Calculated properties

Within r2SCAN+U, triclinic O9 P2 Si1 V1 (P-1) (remark: the magnetic order is undecided) is found to have a net spin moment of 0.0 μB per atom. orthorhombic Ag1 B1 Hg2 S4 (Pmn2_1) was studied in HSE06 with spin-orbit coupling where it matters, at 300 K, where its m*_DOS,h (HSE06) equals 1.65 m₀.